Computed values

Within r2SCAN, TiNa₂O₃ in C2/c is found to have a formation energy of -2.66 eV per atom. When TiNa2O3 (phase not stated) is measured, the formation enthalpy is -1551.6 kJ/mol (298.15 K). BaNa₄P₂ in R3̄m was studied in r2SCAN, where its electronic permittivity by r2SCAN equals 6.87. ErTeI in Pmmn was studied in vdW-DF-cx, where its formation energy equals -1.38 eV per atom. SnTh₂Te in R3̄m was studied in r2SCAN, where its formation energy equals -0.95 eV per atom. TcCaH₈ in I4mm was studied in r2SCAN, where its largest atomic moment equals 0.28 μB, its magnetisation equals 0.00 T and its lead of parallel spins over the best other order equals -16 meV per magnetic atom. Within r2SCAN, InI in Cmcm is found to have a formation energy of -0.54 eV per atom. Experiment gives it a formation enthalpy of -116.3 kJ/mol, or -0.6027 eV/atom (298 K). Ra2IrH4 in I4/mmm was studied in r2SCAN, where its resistivity at 300 K of a square wire 8 nm wide in r2SCAN equals 39.4 μΩ cm. monoclinic WZnO₄ was studied in G0W0 with spin-orbit coupling, where its calculated band gap equals 4.51 eV. Ta₄KO₈F₅ in C222₁ was studied in r2SCAN, where its electronic permittivity equals 3.47, its lowest optical vibration at Γ equals -20 cm⁻¹ and its highest vibration at Γ, with the longitudinal shift equals 957 cm⁻¹. AlGa₆Zn in Pm was studied in r²SCAN+rVV10, where its spin polarisation of the current, negative for the minority spin equals 0.0 %, its root-mean-square Fermi velocity equals 9.28 10⁵ m/s, its lowest plasma frequency of any direction equals 3.02 eV, its resistivity times mean free path equals 19.3 10⁻¹⁶ Ω m², its resistivity times mean free path, along the best axis equals 10.5 10⁻¹⁶ Ω m² and its resistivity times mean free path, along the worst axis equals 43.3 10⁻¹⁶ Ω m². Within r2SCAN, Na₆MgCH₄I₈ in Imm2 is found to have a formation energy of -1.06 eV per atom. Within r²SCAN+rVV10, PbBaF₆ in C2/m is found to have an energy above competing phases of 30 meV/atom. zinc-blende HgSe in F-43m was studied in r²SCAN+rVV10, where its formation energy equals -0.23 eV per atom. Measurements on HgSe (F-43m) find a formation enthalpy of -58.6 kJ/mol (sphalerite). AuBaSF in Cmme was studied in G0W0@r²SCAN (with r²SCAN's spin-orbit coupling added), where its calculated least direct gap by G0W0 with spin-orbit coupling equals 2.65 eV and its calculated excess of the least direct gap over the band gap by G0W0 with spin-orbit coupling equals 0.02 eV. Ga₃Hg in R3̄m was studied in PBEsol, where its net magnetic moment equals 0.00 μB per atom. NaSbB₂O₆ in R3̄ was studied in HSE06, on the structure from r²SCAN, of the electrons alone, at long wavelengths, where its birefringence in HSE06 equals 0.185 and its refractive index in HSE06 equals 1.685.